Crystal	Space group	System	Method	Result
niobium(III) nitride	I4<sub>1</sub>md, tetragonal	(110) surface, 9.3 Å film	DFT-r2SCAN	avg. NN distance r<sub>NN</sub> 2.149 Å; distance between the top and bottom atomic planes of the slab 8.080 Å; smallest interatomic separation 2.111 Å
Cd2SSe	R-3m	(11-20) surface, 7.9 Å film	DFT-PBE	avg. NN distance r<sub>NN</sub> 2.587 Å; distance between the top and bottom atomic planes of the slab 6.482 Å; smallest interatomic separation 2.546 Å
barium palladium oxide (Ba<sub>2</sub>PdO<sub>3</sub>)	Immm, orthorhombic	(100) surface, 9.7 Å film	DFT-PBE	avg. NN distance r<sub>NN</sub> 2.208 Å; distance between the top and bottom atomic planes of the slab 7.692 Å; smallest interatomic separation 2.067 Å
In<sub>5</sub>P<sub>4</sub>As	Imm2, orthorhombic	(100) surface, 6.4 Å film	DFT-PBE	avg. NN distance r<sub>NN</sub> 2.571 Å; distance between the top and bottom atomic planes of the slab 4.885 Å; smallest interatomic separation 2.541 Å
burnt lime	-	(001) surface, 4.8 Å film	DFT-PBE	avg. NN distance r<sub>NN</sub> 2.319 Å; distance between the top and bottom atomic planes of the slab 2.349 Å; smallest interatomic separation 2.319 Å
orthorhombic calcium dichloride	Pnnm, orthorhombic	(010) surface, 16.0 Å film	DFT-r2SCAN	avg. NN distance r<sub>NN</sub> 2.714 Å; distance between the top and bottom atomic planes of the slab 15.51 Å; smallest interatomic separation 2.657 Å
barium cobalt arsenide (BaCo<sub>2</sub>As<sub>2</sub>)	I4/mmm, tetragonal	(101) surface, 3.7 Å film	DFT-PBEsol	avg. NN distance r<sub>NN</sub> 2.465 Å; distance between the top and bottom atomic planes of the slab 2.665 Å; smallest interatomic separation 2.261 Å
hafnium tungsten nitride (HfWN<sub>2</sub>)	P-6m2, hexagonal	(11-20) surface, 5.9 Å film	DFT-PBE	avg. NN distance r<sub>NN</sub> 2.098 Å; distance between the top and bottom atomic planes of the slab 4.535 Å; smallest interatomic separation 2.013 Å
Al2CS	R3m	(11-20) surface, 8.5 Å film	DFT-PBEsol	avg. NN distance r<sub>NN</sub> 1.958 Å; distance between the top and bottom atomic planes of the slab 7.384 Å; smallest interatomic separation 1.710 Å
SnCu intermetallic	-	(10-10) surface slab, about 7 Å thick, with Au for the outermost Sn	DFT-PBEsol	avg. NN distance r<sub>NN</sub> 2.513 Å; out-of-plane distance between the outermost atoms 4.843 Å; minimum distance d<sub>min</sub> from a substitution site to any atom in the rest of the slab 2.525 Å
Mo<sub>3</sub>Ge<sub>2</sub>Si<sub>4</sub>	C2/m, monoclinic	(001) surface, 12.4 Å film	DFT-PBE	avg. NN distance r<sub>NN</sub> 2.581 Å; distance between the top and bottom atomic planes of the slab 10.63 Å; smallest interatomic separation 2.515 Å
Cd<sub>3</sub>Zn<sub>2</sub>S<sub>3</sub>Se<sub>2</sub>	R3m, rhombohedral	(11-20) surface, 8.1 Å film	DFT-r2SCAN	avg. NN distance r<sub>NN</sub> 2.407 Å; distance between the top and bottom atomic planes of the slab 6.968 Å; smallest interatomic separation 2.256 Å
In<sub>2</sub>PAs	R3m, rhombohedral	(11-20) surface, 4.2 Å film	DFT-r2SCAN	avg. NN distance r<sub>NN</sub> 2.529 Å; distance between the top and bottom atomic planes of the slab 2.800 Å; smallest interatomic separation 2.485 Å
alpha-anhydrous magnesium chloride	R-3m, rhombohedral	free-standing 2D crystal, 4 layers	PBE+D3(BJ)	avg. NN distance r<sub>NN</sub> 2.501 Å; out-of-plane distance between the outermost atoms 20.32 Å; mean interlayer d-spacing 5.853 Å
NiFe	C2	(100) surface, 4.0 Å film	DFT-PBEsol	avg. NN distance r<sub>NN</sub> 2.391 Å; distance between the top and bottom atomic planes of the slab 2.196 Å; smallest interatomic separation 2.383 Å
WSiC2	P3m1	(11-20) surface, 9.3 Å film	DFT-PBEsol	avg. NN distance r<sub>NN</sub> 1.897 Å; distance between the top and bottom atomic planes of the slab 7.947 Å; smallest interatomic separation 1.812 Å
CsCl-type iron rhodium	-	(110) surface, 12.8 Å film	DFT-PBE	avg. NN distance r<sub>NN</sub> 2.572 Å; distance between the top and bottom atomic planes of the slab 10.74 Å; smallest interatomic separation 2.507 Å
Cd<sub>3</sub>Br<sub>4</sub>Cl<sub>2</sub>	P-1, triclinic	free-standing 2D crystal, 2 layers	r2SCAN+D3(BJ)	avg. NN distance r<sub>NN</sub> 2.710 Å; out-of-plane distance between the outermost atoms 9.439 Å; mean interlayer d-spacing 6.246 Å
Pd<sub>5</sub>Ni intermetallic	P-3m1, trigonal	(10-10) surface, 4.8 Å film	DFT-PBE	avg. NN distance r<sub>NN</sub> 2.577 Å; distance between the top and bottom atomic planes of the slab 3.716 Å; smallest interatomic separation 2.391 Å
Y<sub>3</sub>Al<sub>2</sub> intermetallic	P4<sub>2</sub>/mnm, tetragonal	(100) surface, 16.5 Å film	DFT-PBE	avg. NN distance r<sub>NN</sub> 2.990 Å; distance between the top and bottom atomic planes of the slab 15.62 Å; smallest interatomic separation 2.758 Å
LaB<sub>5</sub>C	P4mm, tetragonal	(110) surface, 5.9 Å film	DFT-PBE	avg. NN distance r<sub>NN</sub> 1.806 Å; distance between the top and bottom atomic planes of the slab 4.692 Å; smallest interatomic separation 1.597 Å
Pb4SiGe	P4/mmm	(101) surface, 8.3 Å film	DFT-PBE	avg. NN distance r<sub>NN</sub> 2.998 Å; distance between the top and bottom atomic planes of the slab 5.931 Å; smallest interatomic separation 2.922 Å
NiAs-type MnSb	P63/mmc	(10-10) surface, 14.2 Å film	DFT-PBE	avg. NN distance r<sub>NN</sub> 2.722 Å; distance between the top and bottom atomic planes of the slab 12.99 Å; smallest interatomic separation 2.694 Å
orthorhombic indium(II) sulfide	-	(010) surface, 21.3 Å film	DFT-PBEsol	avg. NN distance r<sub>NN</sub> 2.541 Å; distance between the top and bottom atomic planes of the slab 18.62 Å; smallest interatomic separation 2.519 Å
stishovite (SiO2)	P42/mnm	(110) surface, 9.0 Å film	DFT-PBE	avg. NN distance r<sub>NN</sub> 1.746 Å; distance between the top and bottom atomic planes of the slab 8.321 Å; smallest interatomic separation 1.683 Å
gallium aluminum oxide (GaAlO<sub>3</sub>)	R-3, rhombohedral	(11-20) surface, 7.4 Å film	DFT-PBE	avg. NN distance r<sub>NN</sub> 1.856 Å; distance between the top and bottom atomic planes of the slab 6.886 Å; smallest interatomic separation 1.768 Å
WGeSi	-	(100) surface slab, about 8 Å thick, with V for the outermost Ge	DFT-PBEsol	avg. NN distance r<sub>NN</sub> 2.572 Å; out-of-plane distance between the outermost atoms 6.540 Å; minimum distance d<sub>min</sub> from a substitution site to any atom in the rest of the slab 2.598 Å
γ-TiCu	P4/nmm	(001) surface, 17.8 Å film	DFT-PBE	avg. NN distance r<sub>NN</sub> 2.597 Å; distance between the top and bottom atomic planes of the slab 15.88 Å; smallest interatomic separation 2.565 Å
B2 CoFe	-	(110) surface, 10.0 Å film	DFT-PBE	avg. NN distance r<sub>NN</sub> 2.425 Å; distance between the top and bottom atomic planes of the slab 8.077 Å; smallest interatomic separation 2.365 Å
cubic tin monophosphide	-	(001) surface, 16.8 Å film	DFT-PBE	avg. NN distance r<sub>NN</sub> 2.739 Å; distance between the top and bottom atomic planes of the slab 14.09 Å; smallest interatomic separation 2.685 Å
K<sub>4</sub>ZnPAs	R3m, rhombohedral	(11-20) surface, 14.1 Å film	DFT-PBEsol	avg. NN distance r<sub>NN</sub> 2.793 Å; distance between the top and bottom atomic planes of the slab 11.41 Å; smallest interatomic separation 2.194 Å
CuBiSCl<sub>2</sub>	Cmcm, orthorhombic	(100) surface, 6.0 Å film	DFT-PBE	avg. NN distance r<sub>NN</sub> 2.423 Å; distance between the top and bottom atomic planes of the slab 6.385 Å; smallest interatomic separation 2.222 Å